DFT results

zinc-blende CdS (F-43m), Si-on-Cd substitution, with the pure elements as reservoirs by r2SCAN with HSE06 band edges (remark: not checked against measurements) -> formation energy with Fermi level in mid gap 0.39 eV, most stable charge with Fermi level in mid gap 2 e
bromellite (BeO), interstitial Li atom, with the pure elements as reservoirs by r2SCAN with HSE06 band edges (remark: a lower state may be missing; not checked against measurements) -> formation energy with Fermi level in mid gap 2.10 eV, most stable charge with Fermi level in mid gap 1 e
GeSi3 (P-4m2), interstitial Pd, an ordered alloy, with the pure elements as reservoirs by rev-vdW-DF2 with HSE06 band edges (remark: a lower state may be missing; not checked against measurements) -> formation energy with Fermi level in mid gap 0.84 eV, most stable charge with Fermi level in mid gap 0.00 e
trigonal Te, interstitial Ta atom, with the pure elements as reservoirs by r2SCAN+rVV10 with HSE06 band edges (remark: an unsure finite-size correction; a lower state may be missing; not checked against measurements) -> formation energy with Fermi level in mid gap 1.35 eV, most stable charge with Fermi level in mid gap 2 e
B-Ta2O5 (C2/c), Mo on Ta's site, with the pure elements as reservoirs by rev-vdW-DF2 with HSE06 band edges (remark: not checked against measurements) -> formation energy with Fermi level in mid gap 2.97 eV, most stable charge with Fermi level in mid gap 1 e
rhombohedral Sb2Te3, B-on-Sb substitution, with the pure elements as reservoirs by HSE (remark: an unsure finite-size correction; not checked against measurements) -> formation energy with Fermi level in mid gap 1.82 eV, most stable charge with Fermi level in mid gap 0.00 e, formation energy with Fermi level at valence band top (charge 0) 1.82 eV
ferroelectric orthorhombic HfO2, interstitial N atom, with the pure elements as reservoirs by rev-vdW-DF2 with HSE06 band edges (remark: a lower state may be missing; not checked against measurements) -> formation energy with Fermi level in mid gap 3.98 eV, most stable charge with Fermi level in mid gap -1 e
anosovite-type Ta3N5, interstitial Cl atom, with the pure elements as reservoirs by HSE (remark: a lower state may be missing; not checked against measurements) -> formation energy with Fermi level in mid gap 2.11 eV, most stable charge with Fermi level in mid gap -1 e, formation energy with Fermi level at valence band top (charge +1) 1.39 eV, formation energy with Fermi level at valence band top (charge -1) 3.25 eV
monoclinic ordered In0.125Al0.875N (Cm), C-on-N substitution, an ordered alloy, on the 2a site with 4 Al neighbours at a mean 1.92 Å, with the pure elements as reservoirs by rev-vdW-DF2 with HSE06 band edges (remark: not checked against measurements) -> formation energy with Fermi level in mid gap 4.02 eV, most stable charge with Fermi level in mid gap -1 e
β-Si3N4, interstitial Pd atom, with the pure elements as reservoirs by HSE (remark: a lower state may be missing; a hybrid suits this metal reservoir poorly; not checked against measurements) -> formation energy with Fermi level in mid gap 2.45 eV, most stable charge with Fermi level in mid gap 0.00 e, formation energy with Fermi level at valence band top (charge +2) 0.36 eV, formation energy with Fermi level at valence band top (charge +1) 0.71 eV, formation energy with Fermi level at valence band top (charge 0) 2.45 eV, formation energy with Fermi level at valence band top (charge -2) 12.65 eV
corundum-type Ga2O3, Bi-on-Ga substitution, with the pure elements as reservoirs by r2SCAN with HSE06 band edges (remark: not checked against measurements) -> formation energy with Fermi level in mid gap 4.12 eV, most stable charge with Fermi level in mid gap 1 e
3R-MoS2 (R3m), interstitial B, with the pure elements as reservoirs by rev-vdW-DF2 with HSE06 band edges (remark: a lower state may be missing; not checked against measurements) -> formation energy with Fermi level in mid gap 3.20 eV, most stable charge with Fermi level in mid gap -1 e